Simulation summary

Crystal & Space group & Functional & Remark & Undoped conductivity over relaxation time (a, 600 K) [×10¹⁸ per Ω m s] & Undoped conductivity over relaxation time (a, 900 K) [×10¹⁸ per Ω m s] & Undoped conductivity over relaxation time (c, 600 K) [×10¹⁸ per Ω m s] & Undoped conductivity over relaxation time (c, 900 K) [×10¹⁸ per Ω m s] \\
\hline
RhSeF & #156 & r2SCAN+SOC & The undoped crystal's own electrons and holes change the coefficient by 10 μV/K or more up to 10¹⁸ per cm³ at 900 K, and the second set's often at heavier doping and lower temperature too. Those values hang on the gap, and on giving electrons and holes the same relaxation time. r2SCAN usually makes a gap too narrow. HSE06 gives these bands a gap of 1.67 eV & 0.00036 & 0.018 & 0.00049 & 0.020 \\
ilmenite AgSbO3 & - & r2SCAN+SOC & The undoped crystal's own electrons and holes change the coefficient by 10 μV/K or more up to 10¹⁹ per cm³ at 600 K and up to 10²⁰ at 900 K, and the second set's often at heavier doping and lower temperature too. Those values, of which some even have their sign reversed, hang on the gap, and on giving electrons and holes the same relaxation time. r2SCAN usually makes a gap too narrow. HSE06 gives these bands a gap of 1.79 eV & 0.036 & 0.45 & 0.035 & 0.44 \\